At the r2SCAN meta-GGA level, the (001) face of NiSbSe (P2$_1$3) (6.0 Å film) (remark: doubtful: it includes the strain energy of another functional's geometry) shows an E$_{surf}$ of 0.5 J/m^2. At the PET-OMAD-S (machine-learned potential) level, the (010) face of cotunnite-type CaH$_2$ (7.1 Å film) shows an E$_{surf}$ of 0.7 J/m^2. According to PBE+D3(BJ), the (100) face of theta-Al$_2$O$_3$ (17.2 Å film) (remark: doubtful: it includes the strain energy of another functional's geometry) has an E$_{surf}$ of 1.0 J/m^2. In experiments on Al2O3 (phase not stated), the mean surface energy is 0.905 J/m² (polycrystal). At the DFT (PBE) level, the (10$\bar{1}$0) face of HfN (P6$_3$/mmc) (5.5 Å film) shows an E$_{surf}$ of 1.9 J/m^2. According to SevenNet-0 (machine-learned potential), the (001) surface of GdB12 (Fm-3m) (11.2 Å film) has an E$_{surf}$ of 2.5 J/m^2. According to DFT (PBEsol), the (110) face of Ti$_2$CN (P4/mmm) (10.6 Å film) has an E$_{surf}$ of 1.7 J/m^2. At the PET-OMat-S (machine-learned potential) level, the (11$\bar{2}$0) face of InBNP (R3m) (6.8 Å film) shows an E$_{surf}$ of 0.9 J/m^2. According to MACE-MPA-0 (machine-learned potential), the (11$\bar{2}$0) face of Pb$_5$S$_3$SeTe (R3m) (4.3 Å film) has an E$_{surf}$ of 0.1 J/m^2. At the DFT-LDA level, the (001) face of fcc Ni (5.2 Å film) shows an E$_{surf}$ of 2.9 J/m^2. As measured, Ni (Fm-3m) has a mean surface energy of 1.86 J/m². At the DFT (PBEsol) level, the (100) face of CoNiGeSi (P2$_1$) (13.5 Å film) shows an E$_{surf}$ of 1.1 J/m^2. According to WC, the (100) surface of CuSeS (Pca21) (9.0 Å film) (remark: doubtful: it includes the strain energy of another functional's geometry) has an E$_{surf}$ of 0.4 J/m^2. At the DFT (PBEsol) level, the (11-20) surface of LiNbS3 (R-3) (6.1 Å film) shows an E$_{surf}$ of 0.4 J/m^2. According to r2SCAN meta-GGA, the (10$\bar{1}$1) face of Mn$_4$Cu (R$\bar{3}$m) (6.4 Å film) (remark: doubtful: it includes the strain energy of another functional's geometry) has an E$_{surf}$ of 3.1 J/m^2. According to MACE-MPA-0 (machine-learned potential), the (100) surface of Pb3Si2C (I-4m2) (6.2 Å film) has an E$_{surf}$ of 0.2 J/m^2. At the PET-OMAD-S+D3(BJ) (machine-learned potential) level, the (110) surface of NaHS (P21/m) (8.7 Å film) shows an E$_{surf}$ of 0.4 J/m^2. At the DFT (PBEsol) level, the (001) face of B20 CoGe (11.6 Å film) (remark: doubtful: it includes the strain energy of another functional's geometry) shows an E$_{surf}$ of 1.6 J/m^2.